DFT results

PBEsol gives zinc-blende GaAs (F-43m, no. 216) a Ga–As distance to the 4 nearest As neighbors of 2.46 Å and a spring constant along the Ga–As axis for each of the 4 nearest As atoms of 5.9 eV/Å².
PBEsol gives the Ga_Al defect in zinc-blende AlAs (F-43m, no. 216) (charge-neutral) a Ga–As distance to the 4 nearest As neighbors of 2.46 Å and a spring constant along the Ga–As axis for each of the 4 nearest As atoms of 5.4 eV/Å².